CsK$_2$RbI$_2$Br$_2$ (space group I$\bar{4}$m2, No. 119) was studied in DFT-PBE, where its cell parameter a equals 7.316 Å and its lattice constant c equals 14.31 Å.